Simulation summary

compound & symmetry & method & calculated fundamental gap from G0W0 without electron–hole interaction [eV] \\
\hline
tetragonal Ba4Hf3S10 & I4/mmm & G₀W₀@r2SCAN, before the exciton & 1.79 \\
monoclinic AcSBr & P2_1/c & G₀W₀@r2SCAN, before the exciton & 4.97 \\
rhombohedral AlSbO3 & R3m & G₀W₀@r2SCAN, before the exciton & 4.88 \\
monoclinic Ca2Sn3O8 & C2/m & G₀W₀@r2SCAN, before the exciton & 4.97 \\